## wurtzite AlN (P63mc), Sc on Al's site next to Zr on Al's site, charge 0, spin 1/2, about C1 symmetry, nucleus: Al with 4 N at 1.88 to 1.89 Å, 5.31 Å from the atom with the most spin
HSE06 results
remark: the isotropic part lacks core polarization
isotropic ²⁷Al hyperfine coupling a: 14.9 MHz
axial ²⁷Al hyperfine coupling b (A∥ = a + 2b): 0.72 MHz